With HSE06, we obtain for Mg4La2PtPd (Amm2, No. 38) (remark: doubtful: it includes the strain energy of another functional's geometry) a formation energy of -0.71 eV per atom.
With r2SCAN, we obtain for LuScMn2Ru2Si4 (C222, No. 21) a formation energy of -0.79 eV per atom.
Calculations on SrAgIn (P-62m, No. 189) with PET-OMAD-S (machine-learned potential) yield a formation energy of -0.38 eV per atom.
Calculations on TiVAl2 (P4/mmm, No. 123) with HSE06 (remark: doubtful: it includes the strain energy of another functional's geometry) yield a formation energy of -0.38 eV per atom.